Li3Ba3Lu2BiO9 (C2221) / r²SCAN / crystallographic density D<sub>x</sub> 7.17 g/cm³ / decomposition energy ΔE<sub>d</sub> (compound minus competing phases) 37 meV atom⁻¹ / cohesive energy of the solid 5.33 eV/atom
Pd<sub>2</sub>Ru<sub>2</sub>Ti<sub>3</sub> (I4/mmm) / r²SCAN / magnetic moment 0.00 μ_B/atom
ZnRa<sub>2</sub>TeO<sub>6</sub> (P-3m1) / r²SCAN / theoretical band gap E<sub>g</sub> 2.11 eV
kagome-staircase nickel orthovanadate, (1 1 0) face / r²SCAN / γ<sub>surf</sub> 1.07 J/m^2